Computed values

HSE06 gives the (01-11) surface of Y2O2(CN2) (space group P-3m1) (top layer O, then N, from the bulk band edges) a VBM depth below vacuum of 6.42 eV.
r²SCAN with HSE06 band edges gives the gallium vacancy in Zn3InGaO6 (space group R3m) a number of unpaired electrons in the -2 charge state of 1 and a number of unpaired electrons in the -3 charge state of 0.00.